At the r2SCAN level, Ge on Si's site next to interstitial C in diamond cubic Si [Fd-3m] (charge +1, Cs symmetry, local vibrational mode: the 2nd highest of 2) shows an isotope shift of the harmonic wavenumber (¹³C in place of ¹²C at the defect's C) of -26.7 cm-1.
At the r2SCAN ΔSCF on r2SCAN+rVV10 geometries level, an O atom (in C2H6AlO3; bonded to 2 O) of the adsorbed product of the step O-AlMe2* + O3 → O-AlMe(OOOMe)* (earlier: AlMe3 monomer binds at O-H and loses Me as CH4) on α-Al2O3 (0001) (hydroxylated, bridging OH: 15.3 nm⁻²) (at a coverage of 0.73/nm²) (remark: not checked against measurements; the product may have lower forms) shows an initial-state part of the O 1s shift (relative to O bonded to 2 O in gaseous O3) of -6.43 eV.
At the r2SCAN+rVV10 level, La-doped monoclinic HfO2 (P21/c) with La on 12.5% of cation sites and charge-compensating vacancies on 3.12% of O sites (epitaxial constraint: polar phase (111), biaxial strain +2%, orientation of lowest energy for this phase, 1 SQS, Hf28La4O62) (remark: not checked against measurements) shows a shortest edge of the pseudocubic cell of 5.042 Å, a middle edge of the pseudocubic cell of 5.179 Å and a longest edge of the pseudocubic cell of 5.341 Å.
At the r2SCAN level, an O atom (bonded to 2 In and 2 Zn; 3.00 Å from the defect) at an O vacancy (charge +2; the missing O was bonded to 3 In and 1 Zn; nearest metals In at 2.3 Å, Zn at 2.5 Å, In at 2.7 Å, In at 3.2 Å and In at 3.3 Å) in amorphous indium zinc oxide with an atomic In:Zn ratio of 1:2 (remark: not checked against measurements; a learned potential made the glass; without the cell's charged background, about 0.2 eV higher per unit of positive charge; with the core hole its sign may differ) shows an initial-state O 1s binding-energy shift (relative to its element's mean in the defect-free film) of 0.19 eV and an initial-state O 1s binding-energy shift (relative to the same atom without the defect) of 0.11 eV.
At the HSE06 ΔSCF on r2SCAN geometries level, the nearest metal to an H on metal at interstitial H (charge -1) in amorphous In-Ga-Zn oxide (In:Ga:Zn = 3:1:1) (remark: not checked against measurements; a learned potential made the glass; some sites include a lasting rearrangement of the glass; most sites probably have a lower form) shows a scatter (1σ) of the core-level Zn 2p binding-energy shift (over 4 sites where that is Zn) of 0.24 eV.
At the r2SCAN+rVV10 level, HfO2 (Pca2₁) (film orientation (111), -3% biaxial strain, lowest unconstrained path located for switching 32 formula units) (remark: not checked against measurements; the path passes a structure below both polar states) shows a switching barrier of 20.8 meV per formula unit.
According to LDA, polar orthorhombic (Pca21) Hf0.5Zr0.5O2 with Mn on 3.12% of the cation sites and compensating vacancies on 1.56% of the O sites (no applied stress, one quasirandom Zr16Hf15MnO63 supercell, lowest-energy route found for polarity inversion of 32 f.u., path unconstrained) (remark: not checked against measurements) has a switching barrier of 40.7 meV per formula unit.
According to HSE06 + Boltzmann transport with a constant relaxation time, LiIrGa2 [Fm-3m] (r2SCAN structure) (remark: the same calculation in r2SCAN missed its lab check on Hall coefficients for a constant mean free path) has an ordinary weak-field Hall coefficient at 295 K (negative if electron-like) of 1.05 ×10⁻¹⁰ m³/C.
At the r2SCAN+rVV10 level, the reaction Ge-H* + SiH2Cl2 → Ge-Cl* + SiH3Cl on Ge(100)-(2×1), with one H on each dimer atom (1.28 nm² cell) shows a length of the new Ge-Cl bond in the product of 2.19 Å.
According to r2SCAN, an O atom (bonded to 4 Zn; 3.00 Å from the defect) at an O vacancy holding one H (charge +1; as H on metal; the missing O was bonded to 1 In and 4 Zn; nearest metals Zn at 1.8 Å, Zn at 2.2 Å, In at 2.2 Å, Zn at 2.6 Å and Zn at 2.7 Å) in amorphous In-Zn oxide (In:Zn = 1:5) (remark: such values missed their lab check; a learned potential made the glass) has a quadrupole coupling C_Q of ¹⁷O of 3.26 MHz and a field-gradient asymmetry η of 0.45.
According to rev-vdW-DF2, the reaction cyclo[CH2CH2CH2CH2CHCH]* → cyclo[CH2CH2CH2CHCHCH]* + H* on Al-terminated γ-TiAl(110) (remark: not checked against measurements) has a reaction energy (each species adsorbed separately) of -0.16 eV.
According to HSE06 on r2SCAN geometries, an O atom (bonded to 1 In and 3 Zn; 3.90 Å from the defect) at an O vacancy (charge +2; the missing O was bonded to 1 Ga and 3 Zn; nearest metals Ga at 2.3 Å, Zn at 2.6 Å, Zn at 3.1 Å, Zn at 3.5 Å and Ga at 3.6 Å) in low-density amorphous InGaZnO4 (5.53 g/cm³) (remark: such values missed their lab check; a learned potential made the glass; the sign means little, as η is near 1) has a quadrupole coupling C_Q of ¹⁷O of 3.41 MHz.
According to r2SCAN on r2SCAN+rVV10 geometries, a surface Si atom (bonded to 3 N, and to C of the adsorbate; 2.4 Å below the adsorbate-free surface's top heavy atom) beside reacted CO (inserted into a surface Si-N bond) on a-Si3N4 with 4.3 NH2 sites and 4.3 NH sites per nm² of surface (at a coverage of 0.86/nm²) (remark: one small patch, and a learned potential made the glass; the surface is metastable, as it has a lower form; other products may be lower) has a Bader charge of Si (ground state) of 3.01 e and a Bader charge of Si (with the core hole, counting its charge) of 2.73 e.
According to PBEsol, Bi_Mo at the 1/2⟨111⟩ screw dislocation in Mo (molybdenum) [Im-3m, #229] (1/2⟨111⟩ dislocation, line along ⟨111⟩, one defect every 8.1 Å along the dislocation) has a distance from Bi to its nearest atom (at the core) of 2.74 Å, a Löwdin charge of Bi (at the core) of -0.04 e, a distance of its best site from the core's centre of 1.6 Å and an excess Voronoi volume of its best site in the clean core of 3.3 %.
According to r2SCAN-D4/SMD//B3LYP-D4 with 12 explicit outer waters, the solution equilibrium [Ru(H2O)6]^3+ + C2H7NO <=> [Ru(C2H7NO)(H2O)4]^3+ + 2 H2O with water as the solvent (ligand, in any protonation state: ethanolamine) (remark: the same calculation in ωB97M-V/SMD missed its lab check; the method's mean absolute error on like measurements is 1.9 log units) has a log10 of the binding constant at 25 °C of 11.7.
According to PBE0-D3(BJ)//ωB97X-D3(BJ), the gas-phase dissociation Nb(NtBu)F3 → Nb(NtBu)F2 + F (remark: not checked against measurements) has a bond dissociation energy at 0 K of 6.07 eV.
At the transition-state theory on CCSD(T)//PBE0-D3(BJ) level, the gas-phase reaction AlBr3 + HF → AlFBr2 + HBr (remark: not checked against measurements; the saddle lies below the separated products; the reactants first form a complex; the barrier from the reactants' complex may be much higher) shows a log10 of the rate per molecule in s⁻¹ under 100 Pa of the co-reactant (200 °C) of 6.3, a log10 of the rate per molecule in s⁻¹ under 100 Pa of the co-reactant (300 °C) of 5.8 and a log10 of the rate per molecule in s⁻¹ under 100 Pa of the co-reactant (400 °C) of 5.4.
According to r2SCAN, an O atom (bonded to 2 Ga and 1 Zn; 2.69 Å from the defect) at interstitial H (charge -1; as H on metal; nearest metals In at 1.8 Å, Ga at 2.0 Å, Ga at 2.6 Å, Zn at 2.8 Å and In at 3.4 Å) in a-InGaZnO (In:Ga:Zn = 5:1:3) (remark: not checked against measurements; a learned potential made the glass; usually not the lowest form at this charge; without the cell's charged background, about 0.2 eV higher per unit of positive charge; with the core hole its sign may differ) has an initial-state O 1s binding-energy shift (relative to its element's mean in the defect-free film) of -0.23 eV and an initial-state O 1s binding-energy shift (relative to the same atom without the defect) of -0.12 eV.
According to LAK on r2SCAN geometries, bulk InAs (F-43m) in which 1.56% of the arsenic sites are occupied by sulfur (impurity density 2.8×10²⁰ cm⁻³) (neutral dopants in a periodic supercell, lattice constants fixed at the undoped r2SCAN+rVV10 values, without SOC) (remark: not checked against measurements) has a calculated band gap of the undoped host of 0.589 eV.
According to r2SCAN+rVV10, wurtzite GaN containing 50 at.% erbium relative to total cations (zero stress, one Ga24Er24N48 special quasirandom structure (SQS)) (remark: not checked against measurements) has an electromechanical coupling kt² of 20.3 %.
At the optB88-vdW//rev-vdW-DF2 level, the reaction Ru(Cp)* + H* → Ru* + CpH* on Ru(0001) (remark: the same calculation in rev-vdW-DF2 missed its lab check; the saddle is only one stage's, and another may be higher; DFT didn't follow the whole path) shows an activation barrier from the separately adsorbed reactants of 1.67 eV.
According to PBE0-D3(BJ)//ωB97X-D3(BJ), bond scission in a free Co(CO)(NO)(OH2) molecule to form Co(NO)(OH2) and CO (remark: not checked against measurements) has a bond dissociation energy at 0 K of 1.56 eV.
At the r2SCAN with spin–orbit coupling level, D019 Rh3Mo [P6_3/mmc, #194] (remark: not checked against measurements) shows an electron-phonon coupling constant λ of 0.461, a transport electron-phonon coupling constant λ_tr (along a) of 0.435, a transport electron-phonon coupling constant λ_tr (along c) of 0.456 and a logarithmic average phonon energy ω_log of 21.1 meV.
According to transition-state theory with Eckart tunneling on PBE0-D3(BJ)//ωB97X-D3(BJ), the gas-phase oxidative addition of N2H4 to RhCl(CO)2 to form Rh(NH2)2Cl(CO)2 (remark: the same calculation in ωB97M-V missed its lab check on rates; spin-contaminated; may be far slower at low pressure; the pair may be trapped as a complex) has a log10 of the rate constant in cm³ molecule⁻¹ s⁻¹ (100 °C, high-pressure limit) of -23.4, a log10 of the rate constant in cm³ molecule⁻¹ s⁻¹ (200 °C, high-pressure limit) of -21.5, a log10 of the rate constant in cm³ molecule⁻¹ s⁻¹ (300 °C, high-pressure limit) of -20.3 and a log10 of the rate constant in cm³ molecule⁻¹ s⁻¹ (400 °C, high-pressure limit) of -19.3.
According to B3LYP-D4/C-PCM, the first intermediate in the aqueous cleavage of the Si-O bond of Si(NHSiH3)2(OH)-OSiH3 (a cluster model of silicon oxynitride) by HF (3 further explicit waters, etchant at 1 mol/L, associative path; at this point: adduct) has a Si-O distance (bond to the leaving group) of 1.744 Å, a Si-F distance (new bond) of 1.791 Å and an angle between the new bond and the bond to the leaving group of 178 degrees.
According to DD-PBE0 on HSE06 geometries, manganese at the indium position in bixbyite diindium trioxide (charge 0, spin 2, on the In site with 6 O at a mean 2.19 Å, about C2 symmetry, nucleus: In with 6 O at 2.16 to 2.24 Å, 3.75 Å from the atom with the most spin, mean of 2 alike) (remark: the isotropic part lacks core polarization) has an isotropic ¹¹⁵In hyperfine coupling a of 10.6 MHz and an axial ¹¹⁵In hyperfine coupling b (A∥ = a + 2b) of 0.52 MHz.
According to HSE06, near-interfacial H_i defect in an a-HfO2/a-SiO2 stack (2.3 Å from interface 2 in a-SiO2, bonded to 1 O for q = +1 and to 1 Si for q = -1, E_F at the VBM of a-HfO2, relative to H2 molecules) (remark: one site in one model; its depth differs with its charge; not checked against measurements) has a formation energy (charge +1) of -3.51 eV.
At the RPBE//rev-vdW-DF2 level, the reaction AlHI* → AlI* + H* on Al/Sc-terminated Al3Sc(111) (remark: this method puts whole depositions too far uphill) shows a reaction energy (each species adsorbed separately) of -0.24 eV.
At the optB88-vdW//r2SCAN+rVV10 level, the reaction Si-H* + MoOCl4 → Si-Cl* + MoHOCl3 on (0001)-oriented 4H-SiC whose topmost Si atoms each carry one chemisorbed H (surface cell area 0.98 nm²) (remark: r2SCAN+rVV10 missed its lab check on barriers; on the hexagonally stacked one of this polytype's two terraces) shows a transition-state energy (relative to the separated reactants) of 1.32 eV.
According to ωB97X-D3(BJ), gaseous ClF3⁻ (doublet, anion of: chlorine trifluoride) has a Hirshfeld charge on the Cl atom of 0.09 e, a least positive Hirshfeld charge on one F atom of -0.37 e, a most positive Hirshfeld charge on one F atom of -0.36 e, a Hirshfeld spin population on the Cl atom of 0.41, a lowest Hirshfeld spin population on one F atom of 0.03 and a highest Hirshfeld spin population on one F atom of 0.54.
According to ωB97M-V//ωB97X-D3(BJ), the gas-phase silylation Si(CH3)3(N(CH3)2) + Si2H6 → CH3N(CH3)Si(CH3)2SiH3 + SiH3CH3 (remark: not checked against measurements) has an activation enthalpy at 298 K (from separated reactants, singlet path) of 328.9 kJ/mol.
According to r2SCAN+rVV10, the band of the scissor of CH2 bonded to C and N (mixed with the antisymmetric deformation of CH3 bonded to C; the lower in wavenumber of 2 such; one mode per cell) at the reacting site before the step O-H* + O-Hf(NEtMe)3* → (O)2Hf(NEtMe)2* + HNEtMe (earlier: Hf(NEtMe)4 binds at O-H and loses NEtMe as HNEtMe) on amorphous SiO2 surface with 4.1 OH groups per nm² (1.5 nm² surface cell) (remark: such values missed their lab check in r2SCAN+rVV10; one small patch, and a learned potential made the glass) has a harmonic wavenumber of 1462 cm-1 and a harmonic wavenumber with D in place of H of 1060 cm-1.